First-principles data

Within rev-vdW-DF2, the band of the O-H stretch of weakly hydrogen-bonded OH bonded to Si (the lower in wavenumber of 2 such; one mode per cell) at the reacting site before the step Sn-O-H* + HfCl4 → Sn-O-HfCl3* + HCl (earlier: SnCl4 binds at O-H and loses Cl as HCl, then H2O replaces the grafted group's Cl with OH, releasing HCl (three times)) on SiO2(101) (α-cristobalite, 4.9 single silanols/nm²) (A_cell = 1.6 nm²) (remark: such values missed their lab check in r2SCAN+rVV10) is found to have a band position (harmonic approximation) of 3524 1/cm.

Within rev-vdW-DF2, the band of the umbrella of CH3 bonded to C (mixed with the bend of CH bonded to two C and O; 2 modes per cell) at the reacting site after the step O-AlMe(OiPr)* + H2O → O-Al(OH)(OiPr)* + CH4 (earlier: AlMe2(OiPr) monomer binds at O-H and loses Me as CH4) on amorphous InGaZnO4 with 6.9 OH per nm² (1.2 nm² cell) (remark: such values missed their lab check in r2SCAN+rVV10; one small patch, and a learned potential made the glass; the product may have lower forms) is found to have a mean harmonic wavenumber weighted by IR intensity of 1357 1/cm.

The C_P–O_P center in indium(III) phosphide (InP) (charge 0, Cs symmetry, local vibrational mode: the highest of 6, mainly a stretch of In-C) was studied in HSE06 at r2SCAN's lattice (remark: the structure may be metastable in r2SCAN), where its ω_harm (64-site cell, 1 k-point) equals 585 1/cm.

The band of the rock of NH2 bonded to Si (2 modes per cell) at the reacting site after the step N-H* + SiMe3(NMe2) → N-SiMe3* + HNMe2 on Si(100)-(2×1), with one NH2 and one H on each dimer, and every NH2 on the same side of the row (1.2 nm² cell) was studied in PBEsol (remark: the product may have lower forms), where its mean harmonic wavenumber weighted by IR intensity equals 845 1/cm.

Within HSE06 at r2SCAN's lattice, the As_N–Be_i center in gallium(III) nitride (GaN) (charge +2, Cs symmetry, local vibrational mode: the 2nd highest of 7) (remark: may lie within the host's longitudinal optical band) is found to have a harmonic wavenumber ν̃ of 785 1/cm.

The V_O–H_i center in ferroelectric orthorhombic hafnium dioxide (charge -1, at a 4-fold site of O, C1 symmetry, local vibrational mode: the 2nd highest of 3) was studied in RPBE at r2SCAN's lattice, where its harmonic wavenumber ν̃ equals 1391 1/cm.

Within r2SCAN+rVV10, the band of the scissor of CH2 bonded to C and Zn (one mode per cell) at the reacting site before the step ZnEt* → Zn* + Et* (earlier: ZnEt2 dissociates at its bond to Et) on clean Ru(0001) (A_cell = 1.0 nm²) (remark: such values missed their lab check in r2SCAN+rVV10) is found to have a band position (harmonic approximation) of 1435 1/cm.

The band of the antisymmetric Si-C stretch of CH3 bonded to Si (mixed with the Al-O stretch of OH bonded to two Al; rock of CH3 bonded to Si; 2 modes per cell) at the reacting site after the step O-H* + SiMe3(NMe2) → O-SiMe3* + HNMe2 on hydroxylated α-Al2O3(0001), with 15.3 bridging OH per nm² (1.4 nm² cell) was studied in rev-vdW-DF2 (remark: such values missed their lab check in r2SCAN+rVV10; the product may have lower forms), where its mean harmonic wavenumber weighted by IR intensity equals 643 1/cm.

The band of the rock of NH2 bonded to Si (the 3rd highest in wavenumber of 3 such; one mode per cell) at the reacting site after the step N-HfCl(NH2)2* + NH3 → N-Hf(NH2)3* + HCl (earlier: HfCl4 binds at N-H and loses Cl as HCl, then NH3 replaces the grafted group's Cl with NH2, releasing HCl (twice)) on β-Si3N4(0001) covered with NH2 (6.0 nm⁻²) and NH (6.0 nm⁻²) (A_cell = 1.5 nm²) was studied in rev-vdW-DF2 (remark: such values missed their lab check in r2SCAN+rVV10; the product may have lower forms; less sure, as it couples to atoms that were held), where its band position (harmonic approximation) equals 859 1/cm.